[r2SCAN+rVV10] L12 Ni3Fe (Pm-3m): N(E) within ~0.4 eV of E_F = 0.601 states/eV per atom, spin polarization ratio near the Fermi energy = -56.72 %, largest local magnetic moment (spin contribution) = 3.197 Bohr magnetons; vs measured: ordered moment 2.99 μB (Cu3Au type, for Fe, ordered state)